Computed values

PbSm₃Ga₅O₁₄ (P3) by DFT-r2SCAN -> density ρ 6.89 g/cm3, ΔE vs. competing phases 49 meV per atom
AlPS₄ (aluminium thiophosphate) (P-42c) by r²SCAN+rVV10 -> density ρ 2.14 g/cm3, ΔE vs. competing phases -16 meV per atom, atomization energy per atom 3.95 eV/atom
Pd₃H₄ (R-3m) by r²SCAN+rVV10 -> density ρ 8.97 g/cm3, ΔE vs. competing phases 46 meV per atom, atomization energy per atom 3.29 eV/atom, density of states at the Fermi energy 0.18 per eV per atom
Ba₃In₂N₄ (Pnna) by DFT-r2SCAN -> density ρ 6.26 g/cm3, ΔE vs. competing phases 204 meV per atom, atomization energy per atom 3.81 eV/atom